DFT results

[SCAN+rVV10] ordered In0.6Ga0.4Sb [#123] (remark: doubtful: it includes the strain energy of another functional's geometry): heat of formation = 0.13 eV atom⁻¹
[HSE06] Cs2K2Mg4Sb3As [#107]: a = 6.805 Å, unit-cell edge length c = 17.46 Å, density = 3.619 g cm⁻³, average nearest-neighbor distance ⟨d_NN⟩ = 3.106 Å
[PBEsol] RuInS4 [#14]: average DOS within approximately ±0.4 eV of the Fermi level = 0.560 states/eV per atom
[PBEsol] MoRuCo [P63/mmc], +0.75% uniaxial strain along [1-100]: average DOS within approximately ±0.2 eV of the Fermi level = 0.668 states/eV per atom, elastic strain energy = 0.877 meV atom⁻¹, uniaxial stress σ (positive in tension) = 3.092 GPa
[rev-vdW-DF2] YSeCl [#59]: volume per atom = 28.4 Å3/atom
[r²SCAN] BeZrIrAl [#215]: reflectivity R(λ = 589 nm) = 43.88 %, optical constant n at 589 nm = 4.064, imaginary refractive index (589 nm) = 1.823, optical constant n at 193 nm = 2.000, imaginary refractive index (193 nm) = 2.717
[HLE17] C28H22O2S4 [#14], external pressure of 1 GPa: m_h* (harmonic average over directions) = 1.602 m_e
[PBEsol] Li2TiF6 [P42/mnm], at 9 GPa (remark: without LO-TO splitting): highest phonon wavenumber at q = 0 (without LO–TO splitting) = 740 cm-1
[MACE-MPA-0 (machine-learned potential)] BaCaZnBi2 [#36]: heat of formation = -0.71 eV atom⁻¹
[r²SCAN] Ti3MoCu4 [#166]: density = 7.285 g cm⁻³, average nearest-neighbor distance ⟨d_NN⟩ = 2.521 Å, a = 4.298 Å, unit-cell edge length c = 21.10 Å, average first-shell bond length around the Cu site = 2.729 Å
[PBEsol] Ti4ZnRh [#129], uniaxially strained by +1.5% along [110]: computed band-gap energy = 0.00 eV
[HISS+SOC] Ta3MoN2 [#156]: average DOS within approximately ±0.2 eV of the Fermi level = 0.422 states/eV per atom
[r²SCAN] Fe4Ga5Si3 [#5]: DOS spin polarization near E_F = -12.40 %, largest atomic spin magnetic moment = 1.407 μB
[vdW-DF] Sc2S2Se [#160]: volume per atom = 24.0 Å3/atom
[r²SCAN] Li2InGaS4 [#121]: volume per atom = 21.1 Å3/atom
[PET-OMAD-S+D3(BJ) (machine-learned potential)] RbCdCl2Br [#123], same cell size and shape as CsCdCl2Br: C44 = 9.47 GPa, Poisson's ratio (Hill) = 0.309, longitudinal sound speed in the polycrystalline material = 3.589 km s⁻¹, aggregate shear-wave velocity V_S = 1.886 km s⁻¹, Debye temperature (elastic) = 205.0 K